{"compound": "Ba2CoNi3Si4", "space_group": "P-4m2", "method": "PBEsol", "bulk modulus [GPa]": 66}
{"compound": "MnFe3BAs2", "space_group": "P4_2/m", "method": "r2SCAN", "bulk modulus [GPa]": 115}
{"compound": "AuO2", "space_group": "P4_2/mnm", "method": "r2SCAN+rVV10", "bulk modulus [GPa]": 198}
{"compound": "K8Sr8BiV7O32", "space_group": "P1", "method": "r2SCAN", "bulk modulus [GPa]": 60}
{"compound": "Tl2GaCl9", "space_group": "C222_1", "method": "r2SCAN", "bulk modulus [GPa]": 6}
{"compound": "CaMgCd2S4", "space_group": "Pc", "method": "r2SCAN+rVV10", "bulk modulus [GPa]": 56}
{"compound": "TlAg2Zn2(AsO4)3", "space_group": "I4_1/acd", "method": "r2SCAN", "bulk modulus [GPa]": 117}
{"compound": "CaMo3S4", "space_group": "P-1", "method": "r2SCAN+rVV10", "bulk modulus [GPa]": 84}
{"compound": "pyrite-type CdSe2", "method": "r2SCAN+rVV10", "bulk modulus [GPa]": 61}
{"compound": "SrZrSiO5", "space_group": "C2/c", "system": "no spin", "method": "r2SCAN", "bulk modulus [GPa]": 119}
{"compound": "ScTaGe", "space_group": "I4/mmm", "method": "r2SCAN", "bulk modulus [GPa]": 125}
{"compound": "Ca2Ti5O9", "space_group": "P1", "method": "r2SCAN+U", "bulk modulus [GPa]": 165}
{"compound": "V3Se4", "space_group": "P6_3/m", "method": "PBEsol", "bulk modulus [GPa]": 83}
{"compound": "HgCdP4", "space_group": "P21/c", "method": "r2SCAN+rVV10", "bulk modulus [GPa]": 63}
{"compound": "MgCuAs", "space_group": "P4/nmm", "method": "r2SCAN", "bulk modulus [GPa]": 87}
{"compound": "VMnCoIr5", "space_group": "P4/mmm", "method": "r2SCAN", "bulk modulus [GPa]": 278}
{"compound": "CaYZn17", "space_group": "R3m", "method": "r2SCAN", "bulk modulus [GPa]": 88}
{"compound": "CH3NH3InGe2Cl6", "space_group": "P1", "method": "r2SCAN+rVV10", "bulk modulus [GPa]": 13}
{"compound": "Cs2AgVSe4", "space_group": "Fddd", "method": "r2SCAN+rVV10", "bulk modulus [GPa]": 18}
{"compound": "CoNbO4", "space_group": "P2/c", "method": "r2SCAN", "bulk modulus [GPa]": 226}
{"compound": "Nd2ThPt2", "space_group": "R-3", "method": "r2SCAN", "bulk modulus [GPa]": 80}
{"compound": "Ti2CO", "space_group": "I4_1/amd", "method": "r2SCAN", "bulk modulus [GPa]": 239}
{"compound": "Na6Sr4TaSbO12", "space_group": "F222", "method": "r2SCAN", "bulk modulus [GPa]": 86}
{"compound": "TiS2", "space_group": "C2/m", "method": "r2SCAN+rVV10", "bulk modulus [GPa]": 28, "measured": "TiS2 (P-3m1): bulk modulus 45.9 GPa"}
{"compound": "NaTaN2", "space_group": "R3", "method": "r2SCAN", "bulk modulus [GPa]": 49}
{"compound": "B18C5N17", "space_group": "I-4", "method": "r2SCAN", "bulk modulus [GPa]": 386}
{"compound": "LaCu3Al2Ta2O12", "space_group": "Pn-3", "method": "r2SCAN", "bulk modulus [GPa]": 221}
{"compound": "OsGe2", "space_group": "C2/m", "method": "r2SCAN+rVV10", "bulk modulus [GPa]": 186}
{"compound": "Pb3SnTe4", "space_group": "Pmm2", "method": "r2SCAN+rVV10", "bulk modulus [GPa]": 40}
{"compound": "Ta3Ga2N", "space_group": "P4_132", "method": "r2SCAN", "bulk modulus [GPa]": 228}
{"compound": "ScCuSn", "space_group": "P6_3mc", "method": "r2SCAN", "bulk modulus [GPa]": 93}
{"compound": "Cr2ZrTe4", "space_group": "Cm", "method": "r2SCAN+rVV10", "bulk modulus [GPa]": 49}